FeCo [C2/m]
functional: DFT-PBE
density of states within about 0.4 eV of the Fermi energy: 0.785 states/eV per atom
spin polarization near the Fermi level: -54.22 %
highest spin magnetic moment among all atomic sites: 2.696 Bohr magnetons
experiment: FeCo (Pm-3m): ordered moment = 2.9 μB (for Fe)

MnAs [Pnma], (001) slab, 11.9 Å thick layer
functional: AM05
net magnetization: 1.0 μB/atom